Calculated properties

r2SCAN predicts that an In atom (with a share of the trapped electrons; neighbours O at 2.12, 2.37, 2.39, 2.40 and 2.50 Å; nearest metal Zn at 2.70 Å; 2.66 Å from the defect) at interstitial H (charge -1; as a hydroxyl; nearest metals Zn at 2.5 Å, Zn at 2.5 Å, In at 2.7 Å, Ga at 2.7 Å and Zn at 3.2 Å) in In-Ga-Zn oxide (amorphous, 2:1:3 metal atomic ratio) (remark: such values missed their lab check, which had only other elements; a learned potential made the glass; it may ionize in a larger cell; metals trap two of the electrons, and in HSE06 such forms are almost never as stable as charge +1) has a ¹¹⁵In C_Q of -219 MHz and an EFG tensor asymmetry of 0.41.
HSE06 gives a V_{Si}-Sc_{Si} pair in 4H-SiC (both on k sites of Si, spin moment 2 μB in charge state -1 and 3 μB in charge state -2, metastable in charge state -2) (remark: the same atoms are lower as another defect; the spin is unsure; the pair isn't bound at some charges) a generalised configuration coordinate offset ΔQ between the -1 and -2 charge states of 3.91 amu^½ Å and a largest atomic displacement between the -1 and -2 charge states of 0.68 angstrom.
r2SCAN ΔSCF on r2SCAN+rVV10 geometries predicts that a C atom (bonded to H and 2 C, and to Ga of the surface) of intact adsorbed MgCp2 on bare GaAs(110) (coverage 0.74 per nm²) (remark: its lab check passed, but had no case like this; partly dissociated, with a bond stretched by over 18%) has a C 1s binding energy (referenced to the vacuum level of the adsorbate-free surface, calibrated to one measured line) of 289.00 eV.
HSE06 on r2SCAN geometries gives an O atom (bonded to 1 In, 1 Ga and 1 Zn; to 1 In, 1 Ga and 2 Zn without the defect; 2.33 Å from the defect) at an O vacancy with one H 2.3 Å away (charge -1; as H on metal; the missing O was bonded to 3 In and 1 Ga; the metals nearest to the vacant site are In at 1.9 Å, In at 1.9 Å, Ga at 2.1 Å, In at 2.6 Å and Ga at 3.6 Å) in InGaZnO4 in the amorphous state (remark: such values missed their lab check; a learned potential made the glass; it may ionize in a larger cell; metals trap two of the electrons, and in HSE06 such forms are almost never as stable as charge +1) a ¹⁷O quadrupole coupling constant (C_Q) of 4.60 MHz.
LAK on r2SCAN geometries gives a Zn atom (bonded to 3 O and 1 H; to 4 O without the defect; 1.57 Å from the defect) at an O vacancy holding one H (charge -1; as H on metal; the missing O was bonded to 1 In and 2 Zn; nearest metals Zn at 1.6 Å, Zn at 1.8 Å, In at 1.8 Å, Zn at 2.8 Å and In at 2.9 Å) in amorphous In-Ga-Zn oxide (In:Ga:Zn = 1:1:4) (remark: such values missed their lab check; a learned potential made the glass; metals trap two of the electrons, and in HSE06 such forms are almost never as stable as charge +1) a QCC C_Q for Zn-67 of 20.6 MHz.
rev-vdW-DF2 gives SiH3N(CH3)2* → SiH2N(CH3)2* + H* over Ni-terminated δ-Ni2Si(100) (axes b < a < c) in the presence of 5.7 Cl per nm² (lateral cell area: 1.05 nm²) (remark: this method missed its lab check on clean surfaces' barriers; the layer rearranges into a higher form than its reference, and a lower one may exist; it may split as it lands) a forward activation barrier from the adsorbed reactant of 0.00 eV.
one-shot HSE06 on r2SCAN+rVV10 orbitals and geometries gives a free-standing (001) film of 6 cation layers cut from polar orthorhombic (Pca21) ZrO2 (polar axis c, 1×2 cell, with 2 × (OH⁻ added on the positive face and H⁺ added on the negative face), doped with 2 Sm for Zr and 1 O vacancy per 53 Å² cell, dopants in the outermost cation layer at the polarization's negative face) (remark: the same calculation in r2SCAN+rVV10 missed its lab check; the doped film is only metastable with the dopants in the middle; includes a rearrangement of a face with the dopants in the middle) a segregation energy from the film center, negative if favorable of -0.349 eV per Sm.
rev-vdW-DF2//r2SCAN+rVV10 gives the reaction PH3(g) → PH2* + H* (dissociative adsorption; PH2 goes to the In atom and H to the Sb atom) at two bonded surface atoms (bare In and bare Sb) on clean (110) surface of InSb (lateral cell area of 1.80 nm²) (remark: r2SCAN+rVV10 missed its lab check on barriers) an activation energy from the adsorbed state of 1.45 eV, a saddle-point energy relative to the separated reactants of 0.92 eV and an activation energy for the back reaction of 1.04 eV.
RPBE//r2SCAN+rVV10 gives the reaction H* + H* → H2(g) (recombinative desorption) at two top atoms that face each other across a trough (Al-H and Sb-H) on otherwise clean AlSb(110) (1.61 nm² cell) (remark: r2SCAN+rVV10 missed its lab check on barriers) a ΔE‡ of 0.56 eV and an E_a,rev (from adsorbed products) of 1.02 eV.
r2SCAN on HSE06 geometries predicts that a Li_{i}-Fe_{Ga} pair in wurtzite GaN (charge +1, spin 5/2, about Cs symmetry, nucleus: N with 3 Ga at 1.94 to 1.95 Å and 1 Fe at 1.96 Å, 1.96 Å from the atom with the most spin, mean of 2 alike) (remark: in a test radical the isotropic part was over 25% off the all-electron value) has a ¹⁴N isotropic hyperfine coupling constant of 6.11 MHz and a nitrogen-14 anisotropic hyperfine parameter (A∥ − a)/2 of 1.06 MHz.
r2SCAN+rVV10 with HSE06 band edges predicts that Ce_{In} in zincblende InP (optimal growth conditions for doping, Ce at -2.79 eV and In at 0 eV on a chemical-potential scale where the pure elements are 0) (remark: not checked against measurements) has an E_form at the VBM (q = +1) of 1.82 eV, an E_form at the VBM (q = 0) of 2.08 eV, an E_form at the VBM (q = -1) of 4.38 eV and a defect formation energy E^f for a mid-gap Fermi level of 2.08 eV.
RPBE on r2SCAN geometries predicts that Ag impurity in AuAl2 [#225] (chemical-potential range limited by precipitation of the pure elements or by vacancies forming spontaneously, without other compounds as competing phases) (remark: the same calculation in r2SCAN missed its lab check) has an activation energy for Al-vacancy-mediated diffusion at equilibrium under Au-rich conditions, referenced to the most stable site of 1.64 eV and an equilibrium activation energy for diffusion by the Al vacancy mechanism, relative to its most stable site (Al-rich limit) of 3.02 eV.
HSE06 gives V_C close to the interface between nitrided SiO2 and the polar faces of 4H-SiC (6.4 Å into the 4H-SiC from interface 1, the Si face, (0001), of 4H-SiC against nitrided SiO2, at a site bonded to 4 Si) (remark: one site in one model; this method missed its lab check) a thermodynamic charge-state transition energy (-1/-2) measured from the valence band top of 4H-SiC of 2.86 eV, a -1/-2 charge-transition level with respect to the 4H-SiC CBM, positive below it of 0.28 eV, a -1/-2 trap level above the valence band edge of amorphous SiO2 of 5.34 eV and a trap depth below the conduction band of amorphous SiO2, -1/-2 transition of 2.13 eV.
RPBE//rev-vdW-DF2 gives the decomposition of HN(CH3)2* into N(CH3)2* and H* over Ni/Si-terminated NiSi(010) (lattice constants ordered b < a < c) (remark: not checked against measurements) a surface reaction energy ΔE, each adsorbate in its own cell of -0.01 eV.
HSE06 on r2SCAN geometries predicts that Mg_i at the ⟨c⟩ screw threading dislocation core in AlN [#186] (screw dislocation, b = [0001], line parallel to b, lowest-energy core configuration found, 1 defect per 10.0 Å of dislocation length) (remark: not checked against measurements) has a (-1/-2) transition level above the bulk valence band maximum for the defect in bulk material of 5.46 eV.
rev-vdW-DF2//r2SCAN+rVV10 gives the reaction O-H* + Zr(NEtMe)4 → O-Zr(NEtMe)3* + HNEtMe (first ligand exchange) on hydroxylated hexagonal-phase La2O3 (0001) (OH coverage = 10.0 nm⁻²) (lateral cell area of 1.20 nm²) (remark: r2SCAN+rVV10 missed its lab check on barriers; crowded by its periodic images) an activation energy from the adsorbed state of 0.19 eV, a saddle-point energy relative to the separated reactants of -1.34 eV and an E_a,rev (from adsorbed products) of 0.41 eV.
PBE0-D3(BJ)/SMD//B3LYP-D4 gives the oxidation of the Si–Ge bond in SiGe (modeled by the cluster SiH(GeH3)2-GeH3) by H2O2 combined with HF in aqueous solution (3 additional explicit waters, 1 M preassociated etchant, alternative (not the lowest) path, one-step oxidation) (remark: this method missed its lab check; ωB97M-V's barriers for Ge and SiGe are far above those from measured etch rates) an effective activation Gibbs energy at 25 °C (maximum rise above the lowest preceding minimum, reactants included) of 121.0 kJ mol⁻¹.
DD-PBE0 on HSE06 geometries gives an Y_{Zr}-Ti_{Zr} pair in monoclinic ZrO2 (charge 0, spin 1/2, about C1 symmetry, nucleus: Ti with 6 O at 1.85 to 2.14 Å, part of the defect, 2.85 Å from the atom with the most spin) (remark: not checked against measurements; a lower, rearranged state exists) a ⁴⁷Ti QCC of -14.0 MHz.
B3LYP-D4/C-PCM predicts that Si(OH)3–GeH3 + H2O (aqueous Si–Ge cleavage assisted by NH3, SiGe cluster model) (plus 3 explicit H2O, etchant conc. 1 M, proceeding associatively) (remark: this method missed its lab check; ωB97M-V's barriers for Ge and SiGe are far above those from measured etch rates) has a ΔG(lower → upper point) at T = 25 °C using the barrier-determining pair from ωB97M-V of 64.0 kJ mol⁻¹.
RPBE on r2SCAN+rVV10 geometries predicts that a shorted capacitor of tetragonal (P4mm) BaTiO3 (001) between Ru(0001) electrodes (11 cation planes thick, ending in TiO2, hcp Ru strained to fit the film, abrupt single-domain model) (remark: not checked against measurements; carriers spilled into the film in r2SCAN+rVV10, so barriers and fields reflect a pinned band edge, not the interface) has an E_z in the film (+z along the out-of-plane polarization) of -1.4 MV/cm.
LAK on r2SCAN geometries predicts that an O atom (bonded to 3 Ga; 2.76 Å from the defect) at an O vacancy holding one H (charge -1; as H on metal; the missing O was bonded to 3 Ga; nearest metals Ga at 1.9 Å, Ga at 1.9 Å, Ga at 2.0 Å, Ga at 2.6 Å and Ga at 3.2 Å) in Ga2O3 in the amorphous state (remark: such values missed their lab check; a learned potential made the glass; metals trap two of the electrons) has a ¹⁷O quadrupole coupling constant (C_Q) of 5.43 MHz.
r2SCAN gives an O atom (bonded to 3 Ga; 2.48 Å from the defect) at an O vacancy (charge +2; the missing O was bonded to 2 Ga and 1 Zn; nearest metals Ga at 2.3 Å, Zn at 2.3 Å, Ga at 2.4 Å, Ga at 3.1 Å and Ga at 3.4 Å) in amorphous oxide of Ga and Zn in the atomic ratio 2:1 (remark: such values missed their lab check; a learned potential made the glass) a ¹⁷O quadrupole coupling constant (C_Q) of 5.44 MHz and an EFG tensor asymmetry of 0.29.
transition-state theory on r2SCAN+rVV10 predicts that the reaction O-H* + Si2Cl6 → O-Si(SiCl3)Cl2* + HCl (first ligand exchange; SiCl3 = trichlorosilyl) on Si0.5Ge0.5(100), with OH on each dimer's Si and H on its Ge, on alternate sides of the row (1.22 nm² cell) (remark: this method missed its lab check on barriers; one random arrangement of the alloy) has a log10 k_ads→TS (k in s⁻¹) at 300 °C of 7.1 and a log10 k_ads→TS (k in s⁻¹) at 400 °C of 7.8.
harmonic transition-state theory on optB88-vdW//rev-vdW-DF2 gives the reaction NH3* → NH2* + H* on Ir(111) precovered with 2.9 PF3 per nm² (1.03 nm² cell) (remark: the same calculation in rev-vdW-DF2 missed its lab check on clean surfaces' barriers; any barrier to entering the layer is left out) a log10 of the reactive uptake coefficient at 300 °C, excluding site blocking by the layer of -2.5.
HSE06 on r2SCAN geometries gives an O atom (bonded to 1 In and 3 Zn; 3.05 Å from the defect) at an O vacancy holding two H (charge 0; as two H on metals; the missing O was bonded to 4 Zn; nearest metals Zn at 1.8 Å, Zn at 2.1 Å, Zn at 2.4 Å, Zn at 2.8 Å and Ga at 3.4 Å) in In-Ga-Zn oxide (amorphous, 1:3:6 metal atomic ratio) (remark: such values missed their lab check; a learned potential made the glass) a ¹⁷O quadrupole coupling constant (C_Q) of -1.77 MHz.
LAK on r2SCAN geometries predicts that an O atom (bonded to 2 In and 1 Ga at 1.82 to 2.30 Å) in amorphous In-Ga oxide (In:Ga = 3:1) (defect-free, quenched sample 8) (remark: such values missed their lab check; a learned potential made the glass) has a ¹⁷O quadrupole coupling constant (C_Q) of 4.43 MHz.
r2SCAN+rVV10 predicts that the reaction Zr* + 4 F* + THF(g) → Zr vacancy + ZrF4(THF)(g) at a top Zr atom (originally bonded to 6 F; already out on the surface, 6.4 Å from its lattice site) on surface-fluorinated monoclinic ZrO2(-111) (F coverage: 18.0 atoms/nm²) (1.33 nm² cell of a rebuilt version of the surface) (remark: not checked against measurements; the surface has many rebuilt forms, and lower ones may exist; the surface is metastable, as it has a lower form) has a ΔE_overall per atom removed of 1.48 eV.
r2SCAN ΔSCF gives a Zn atom (with a share of the trapped electrons; neighbours O at 1.95, 1.98 and 2.03 Å; nearest metal Zn at 2.48 Å; 2.08 Å from the defect) at an O vacancy (charge 0; the missing O was bonded to 1 Ga and 3 Zn; nearest metals Zn at 1.4 Å, Zn at 1.8 Å, Zn at 2.1 Å, Ga at 2.2 Å and Ga at 3.5 Å) in amorphous Ga-Zn oxide (Ga:Zn = 1:1) (remark: not checked against measurements; a learned potential made the glass) a Zn 2p core-level shift (CLS) from the mean Zn binding energy in the pristine film of -0.06 eV.
TASK on r2SCAN geometries gives the 3C polytype of SiC (F-43m) with oxygen substituting for 3.12% of the carbon at a dopant density of 1.5×10²¹ cm⁻³ (ordered doping, neutral 3m-symmetry centers, lattice parameters constrained to undoped r2SCAN values, excluding spin-orbit coupling) (remark: not checked against measurements; another form is close in energy, and other methods may prefer it) a ratio of free-electron concentration to dopant concentration of 2.
r2SCAN+rVV10 predicts that an antiparallel CdI2-type CaCl2 bilayer, AbC AcB → AbC BaC interlayer sliding (atomic planes listed from the bottom, A/B/C for anions and a/b/c for cations) (remark: not checked against measurements) has a 2D elastic stiffness constant C11 of the monolayer of 27.6 N/m and a 2D elastic stiffness constant C12 of the monolayer of 5.2 N/m.
DD-r2SCAN predicts that Ni_{Ga} in zincblende GaSb (spin state with total moment 2 μB for defect charge -1 and 1 μB for defect charge -2) (remark: such values missed their lab check) has a relaxation energy in charge state -1, from the equilibrium geometry of charge state -2 of 0.11 eV, a Huang–Rhys factor S for relaxation in charge state -1 from the geometry of charge state -2 of 10, an effective phonon frequency ħΩ for charge state -1 in the -1/-2 configuration coordinate diagram of 10 meV, a relaxation energy in charge state -2, from the equilibrium geometry of charge state -1 of 0.10 eV, a Huang–Rhys factor S for relaxation in charge state -2 from the geometry of charge state -1 of 10 and an effective phonon frequency ħΩ for charge state -2 in the -1/-2 configuration coordinate diagram of 10 meV.
HSE06 ΔSCF on r2SCAN+rVV10 geometries gives a C atom (in C11H20O2; bonded to O and 2 C, and to C of the surface) of reacted 2,2,6,6-tetramethyl-3,5-heptanedione (enol) (turned into C12H23O2 (with CH3 from the slab, on Si)) on a-SiO2 carrying 2.1 trimethylsilyloxy groups and 2.1 OH per square nanometre (surface concentration Γ = 0.69 nm⁻²) (remark: not checked against measurements; one small patch, and a learned potential made the glass; the surface is metastable, as it has a lower form; other products may be lower) a core-level C 1s binding-energy shift (relative to C bonded to O and 2 C in gaseous Hthd, 1.25, 1.43 and 1.53 Å from its heavy neighbours) of -1.33 eV.